Computed values

[r2SCAN-D4/SMD//B3LYP-D4] the aqueous cleavage of the Si-C bond of Si(OH)F2-CH3 (a cluster model of a low-k organosilicate) by water, 3 further explicit waters, in pure water, associative path (remark: this method missed its lab check): relative Gibbs energy of the pre-reactive complex (25 °C, separated reactants as zero) = 11.4 kJ/mol, ΔG of TS1 for Si-O bond formation at 25 °C with respect to the separate reactants = 42.9 kJ/mol, Gibbs energy of the addition intermediate at 25 °C measured from the isolated reactants = 36.8 kJ/mol, ΔG(25 °C) for separated reactants → TS2 (2 H transfers accompanying Si–C cleavage) = 145.6 kJ/mol, ΔG(separated reactants → product complex) at 25 °C = -80.1 kJ/mol
[r2SCAN-D4/SMD//B3LYP-D4] cleavage of the Si–O bond by aqueous F⁻ in the Si(OSiH3)(OH)2-OSiH3 cluster model of SiO2, plus 3 explicit H2O, etchant conc. 1 M, proceeding associatively (remark: this method missed its lab check): relative Gibbs energy of the pre-reactive complex (25 °C, separated reactants as zero) = 8.6 kJ/mol, ΔG of TS1 for Si-F bond formation at 25 °C with respect to the separate reactants = 29.6 kJ/mol, Gibbs energy of the addition intermediate at 25 °C measured from the isolated reactants = 22.8 kJ/mol, relative free energy of TS2 at 25 °C (Si-O cleavage, separated reactants taken as zero) = 54.9 kJ/mol, ΔG(separated reactants → product complex) at 25 °C = 22.9 kJ/mol
[ωB97M-V/SMD//B3LYP-D4] aqueous reaction of water with the SiO2 model cluster Si(OSiH3)2F-OSiH3 that breaks the Si–O bond, neat H₂O, associative path, 3 added explicit H₂O (remark: this method missed its lab check): relative Gibbs energy of the pre-reactive complex (25 °C, separated reactants as zero) = 20.8 kJ/mol, ΔG of TS1 for Si-O bond formation at 25 °C with respect to the separate reactants = 45.3 kJ/mol, ΔG of the first intermediate (adduct) vs. separated reactants at 25 °C = 36.9 kJ/mol, Gibbs energy ΔG at 25 °C of transition state 2 (2 hydrogen transfers) referenced to infinitely separated reactants = 63.9 kJ/mol, Gibbs free energy of the second intermediate (adduct) relative to the separated reactants at 25 °C = 60.5 kJ/mol, free energy of adduct intermediate IM3 with respect to the isolated reactants at 25 °C = 51.3 kJ/mol
[ωB97M-V/C-PCM//B3LYP-D4] breaking of the Ga-O bond in a cluster model of Ga2O3, Ga(OH)F(H2O)-OGa(OH)2(H2O), on reaction with H3PO4 in the aqueous phase, 3 additional explicit water molecules, 1 M etchant, pathway in which the metal first binds the incoming group (remark: this method missed its lab check; includes the metal's uptake of water; the metal may hold too few waters; forms with a further bridge, which can be much lower, were left out): relative Gibbs energy of the pre-reactive complex (25 °C, separated reactants as zero) = 9.6 kJ/mol, first transition-state free energy with respect to infinitely separated reactants (gallium–oxygen bond formation and hydrogen transfer, 25 °C) = 19.1 kJ/mol, free energy at 25 °C of the intermediate with the bond unbroken and a new non-aqua ligand on the metal centre, relative to the isolated reactants = -60.1 kJ/mol, relative free energy of TS2 at 25 °C (Ga-O cleavage, separated reactants taken as zero) = -4.2 kJ/mol, ΔG(separated reactants → product complex) at 25 °C = -5.5 kJ/mol
[ωB97M-V/SMD//B3LYP-D4] cleavage of the Ge–Si bond by aqueous OH⁻ in the GeH2(OH)-SiH3 cluster model of SiGe, plus 3 explicit H2O, etchant conc. 1 M, proceeding associatively (remark: this method missed its lab check): relative Gibbs energy of the pre-reactive complex (25 °C, separated reactants as zero) = 17.4 kJ/mol, first transition-state free energy with respect to infinitely separated reactants (germanium–oxygen bond formation and hydrogen transfer, 25 °C) = 39.5 kJ/mol, ΔG of the first intermediate (adduct) vs. separated reactants at 25 °C = 31.8 kJ/mol, relative free energy of TS2 at 25 °C (Ge-Si cleavage, separated reactants taken as zero) = 87.6 kJ/mol, free energy of intermediate 2, with the bond cleaved and a new group on the centre, relative to the isolated reactants at 25 °C = 72.2 kJ/mol, ΔG(separated reactants → H-transfer TS3) at 25 °C = 85.5 kJ/mol
[r2SCAN-D4/SMD//B3LYP-D4] Ge–Ge bond rupture on HF2⁻ attack in aqueous medium (germanium represented by the cluster GeF3–GeH3), plus 3 explicit H2O, etchant conc. 1 M, proceeding associatively (remark: this method missed its lab check): relative Gibbs energy of the pre-reactive complex (25 °C, separated reactants as zero) = 27.2 kJ/mol, ΔG of the first intermediate (adduct) vs. separated reactants at 25 °C = -9.9 kJ/mol, free energy of the Ge–F bond-forming/H-transfer transition state TS2 at 25 °C relative to the reactants at infinite separation = -1.1 kJ/mol, Gibbs free energy of the second intermediate (adduct) relative to the separated reactants at 25 °C = -5.6 kJ/mol, Gibbs energy of the third transition state relative to the separated reactants (Ge-Ge breaks, 25 °C) = 107.2 kJ/mol, G_rel of intermediate 3 (bond cleaved, new substituent on the central atom, 25 °C, zero at isolated reactants) = 94.5 kJ/mol
[LC-ωPBE-D3(BJ)/SMD//B3LYP-D4] the aqueous cleavage of the Si-N bond of Si(NH2)3-N(SiH3)2 (a cluster model of silicon nitride) by water (helped by HF), 3 further explicit waters, etchant at 1 mol/L, associative path (remark: this method missed its lab check): relative Gibbs energy of the pre-reactive complex (25 °C, separated reactants as zero) = -7.1 kJ/mol, ΔG of TS1 for Si-O bond formation at 25 °C with respect to the separate reactants = 26.8 kJ/mol, ΔG of the first intermediate (adduct) vs. separated reactants at 25 °C = -6.1 kJ/mol, Gibbs energy ΔG at 25 °C of transition state 2 (2 hydrogen transfers) referenced to infinitely separated reactants = 4.6 kJ/mol, Gibbs free energy of the second intermediate (adduct) relative to the separated reactants at 25 °C = -2.0 kJ/mol, free energy at 25 °C of the third activated complex (2 hydrogen transfers) with the separated reactants taken as zero = 5.9 kJ/mol
[LC-ωPBE-D3(BJ)/SMD//B3LYP-D4] aqueous oxidation of the Si-H bond of SiH-H on an edge of a ten-atom cage cut from silicon and capped with H, as on a (100) face (a cluster model of silicon) by H2O2, microsolvated by 3 additional H2O, c(etchant) = 1 mol/L, oxidation in multiple steps (remark: this method missed its lab check): relative Gibbs energy of the pre-reactive complex (25 °C, separated reactants as zero) = 29.1 kJ/mol, Gibbs energy of the addition intermediate at 25 °C measured from the isolated reactants = 110.0 kJ/mol, Gibbs energy at 25 °C of the 2nd TS (forming bond H–O, breaking bonds Si–H and O–O) minus that of the separated reactants = 158.4 kJ/mol, ΔG(separated reactants → product complex) at 25 °C = -390.4 kJ/mol